Calculated properties

crystal & symmetry & functional & volume [Å³ per atom] \\
\hline
Hf$_2$Si (dihafnium silicide) & Fddd & r²SCAN & 18.6 \\
TaRh$_3$Si & Cmmm & r²SCAN & 14.1 \\
YScF6 & P21/m & r²SCAN & 11.4 \\
Th$_2$Fe$_3$Pd$_{15}$ & P4/mmm & r²SCAN & 16.0 \\
Pb$_3$S & Pbcm & r2SCAN+rVV10 & 28.5 \\
BiSiSe$_3$ & R$\bar{3}$ & r2SCAN+rVV10 & 27.4 \\
NiRuTaO$_6$ & Cmmm & r2SCAN+U & 10.9 \\
Sr2In3N2 & P21/m & r²SCAN & 22.1 \\
Li$_2$FeIn$_2$O$_5$ & Cm & r2SCAN+U & 10.7 \\
HfCrAs & P-62m & r²SCAN & 16.3 \\
Ag2GaAlO4 & Pc & r²SCAN & 13.2 \\
Y2NbS5 & C2/c & r2SCAN+rVV10 & 20.7 \\